{"formula": "cyclic CCH(O)CHCHCH adsorbed on the Rh(211) surface", "xc": "rev-vdW-DF2", "minimum adsorbate–surface O–Rh distance [Å]": 2.09, "minimum adsorbate–surface C–Rh distance [Å]": 2.02, "O–C bond distance in the adsorbate [Å]": 1.42, "maximum C-C bond length within the adsorbate [Å]": 1.54}